- Cd4HgSTe4 in R3m: DFT-HSE06 calculated smallest direct gap 0.731 eV, hole mass (harmonic mean over directions) 0.195 m_e
- tetragonal BaSnN2 in P4/nmm, #129: HISS lowest optical phonon at the zone centre (negative if imaginary) 85.39 cm⁻¹
- tetragonal NbPd2Pt in I4/mmm, #139: BEEF-vdW volume 16 Å³ per atom
- hexagonal Cd6SeS5 in P-62m, #189: DFT (LDA) (remark: doubtful) hole mass (harmonic mean over directions) 0.424 m_e
- fluorite-type platinum dialuminide in Fm-3m, #225, -1.2% strain applied along the [001] axis: DFT-HSE06 density of states within about 0.2 eV of the Fermi level 0.336 states/eV per atom, mean Fermi velocity 11.72 10⁵ m/s, energy relative to the unstrained cell 1.141 meV/atom, uniaxial stress, positive in tension -1.706 GPa
- orthorhombic Hf2MnN in Cmcm, #63: DFT-r2SCAN density 11.52 g/cm³, mean distance to the nearest neighbour 2.328 Å, lattice constant a 3.148 Å, lattice constant b 17.22 Å, lattice constant c 4.531 Å, mean distance from the Mn site to its 2 nearest neighbours 2.640 Å
- tetragonal LaCu4In2 in I4/mmm, #139: vdW-DF2 density of states within about 0.2 eV of the Fermi level 0.426 states/eV per atom
- LiRuBi2O6 in R3: DFT-PBEsol (remark: not the ground state) transverse speed of sound in a polycrystal 2.108 km/s, elastic Debye temperature 302.8 K
- tetragonal Fe2CrCSn in P4/mmm, #123, +3% strain applied along the [001] axis: PET-OMat-S (machine-learned potential) (remark: without LO-TO splitting) highest zone-center phonon frequency 593 cm⁻¹
- cubic ZrPt7 in Fm-3m, #225: MACE-MPA-0 (machine-learned potential) (remark: without LO-TO splitting) highest zone-center phonon frequency 179 cm⁻¹
- RuIrPbO6 in P312, at 8 GPa: DFT-PBEsol lowest optical phonon at the zone centre (negative if imaginary) -71.42 cm⁻¹
- hexagonal Pd6Ge2Si in P-6, #174: DFT-PBEsol lattice constant a 6.599 Å, lattice constant c 3.458 Å, density 10.34 g/cm³, mean distance to the nearest neighbour 2.479 Å
- rhombohedral ordered LiHgP0.5Sb0.5 in R3m, #160, ε = -1.5% along [1-100], all other strain components zero: DFT-HSE06 calculated band gap 0.0 eV
- tetragonal magnesium germanium diphosphide in I-42d, #122: DFT-PBEsol shear modulus (Hill average) 30.29 GPa, Young's modulus (Hill average) 79.23 GPa, elastic constant C11 106.0 GPa, elastic constant C12 51.07 GPa, elastic constant C13 57.68 GPa, elastic constant C33 78.62 GPa
- Sc2O in P63mc: DFT-PBEsol volume 15 Å³ per atom
- hexagonal Lu2Mg in P63/mmc, #194: SevenNet-0 (machine-learned potential) elastic constant C44 8.10 GPa, Poisson's ratio (Hill average) 0.409, longitudinal speed of sound in a polycrystal 2.796 km/s, transverse speed of sound in a polycrystal 1.099 km/s, elastic Debye temperature 122.9 K